{"compound": "Ca3V2O8", "space_group": "No. 12", "system": "Ta_{V} defect, 1 in 8", "method": "r2SCAN+D3(BJ)-ATM", "computed widest gap near the Fermi level [eV]": 3.869, "computed gap between filled and empty levels [eV]": 3.869, "lab value": "undoped Ca3V2O8 (R3c): optical gap = 3.5 eV (fundamental absorption boundary, optical absorption)"}
{"compound": "In4GaAlP6", "space_group": "No. 156", "method": "DD-RSH-CAM", "computed widest gap near the Fermi level [eV]": 1.550, "computed gap between filled and empty levels [eV]": 1.550}
{"compound": "GaS", "space_group": "Pnnm", "system": "Se substituting for S, 1 in 16", "method": "HSE", "computed widest gap near the Fermi level [eV]": 2.613, "computed gap between filled and empty levels [eV]": 2.613, "lab value": "undoped GaS (phase not stated): band gap = 2.5 eV (indirect, bulk)"}
{"compound": "Ga4BAs5", "space_group": "No. 82", "system": "Se_{As} defect (next to 4 Ga), 1 in 15", "method": "HSE", "computed widest gap near the Fermi level [eV]": 1.631, "computed gap between filled and empty levels [eV]": 0.000}
{"compound": "Ca2BiSbO6", "space_group": "R3", "system": "neutral Ca-on-Sb antisite, 40-atom cell", "method": "optB86b-vdW", "computed widest gap near the Fermi level [eV]": 1.563, "computed gap between filled and empty levels [eV]": 0.127}
{"compound": "Mg2LaZnP3", "space_group": "No. 194", "method": "GGA-PBEsol", "computed widest gap near the Fermi level [eV]": 0.499, "computed gap between filled and empty levels [eV]": 0.499}
{"compound": "tetragonal perovskite BaTiO3", "system": "Mg_{Ti} defect, 12.5% Mg", "method": "DD-r2SCANH", "computed widest gap near the Fermi level [eV]": 3.412, "computed gap between filled and empty levels [eV]": 0.000, "lab value": "undoped BaTiO3 (perovskite, P4mm): band gap = 3.22 eV"}
{"compound": "Cd3Zn4O7", "space_group": "No. 160", "system": "Zn_{Cd}^{×} defect (site 1 of 3), 42-atom cell", "method": "HSE", "computed widest gap near the Fermi level [eV]": 1.447, "computed gap between filled and empty levels [eV]": 1.447}
{"compound": "Ca3Zr3Te3SO17", "space_group": "No. 1", "method": "AM05", "computed widest gap near the Fermi level [eV]": 1.963, "computed gap between filled and empty levels [eV]": 1.963}
{"compound": "BeAl2SiN4", "space_group": "I-42m", "system": "Sn substituting for Al, 1 in 16", "method": "r²SCAN", "computed widest gap near the Fermi level [eV]": 4.006, "computed gap between filled and empty levels [eV]": 0.000}
{"compound": "W3Se2Te4", "space_group": "No. 156", "system": "Ta_{W} defect (site 2 of 3), 1 in 12", "method": "DD-r2SCANH", "remark": "doubtful", "computed widest gap near the Fermi level [eV]": 0.640, "net spin moment of the cell [μB]": 0.485, "largest spin moment on one atom [μB]": 0.063}
{"compound": "CdHgZn2Se4", "space_group": "No. 25", "system": "In_{Hg} defect, 1 in 4", "method": "HSE", "computed widest gap near the Fermi level [eV]": 1.220, "computed gap between filled and empty levels [eV]": 0.000}